monoclinic HfO2 [P21/c], Ti on Hf's site next to Y on Hf's site, charge 0, spin 1/2, about C1 symmetry, nucleus: Hf with 7 O at 2.00 to 2.30 Å, 2.17 Å from the atom with the most spin
functional: HSE06
remark: a lower, rearranged state exists
net spin on the atom (in its Voronoi cell): -0.014 electrons
net s spin on the atom (in its PAW sphere): -0.001 electrons
net p spin on the atom (in its PAW sphere): -0.001 electrons
net d spin on the atom (in its PAW sphere): -0.013 electrons

4H-SiC [P63mc], interstitial Ag, 4H polytype, charge 0, spin 1/2, about Cs symmetry, nucleus: Si with 4 C at 1.87 to 1.90 Å and 1 Si at 2.55 Å, 2.55 Å from the atom with the most spin, mean of 2 alike
functional: HSE06
remark: this charge is never the stable one
net spin on the atom (in its Voronoi cell): 0.039 electrons
net s spin on the atom (in its PAW sphere): 0.003 electrons
net p spin on the atom (in its PAW sphere): -0.001 electrons
net d spin on the atom (in its PAW sphere): 0.011 electrons